Calculated properties

GdErCl6 in C2 by r²SCAN+rVV10 => total magnetic moment without the Er 4f contribution 7 μB per formula unit, net magnetisation with the 4f moments on Er omitted 0.34 T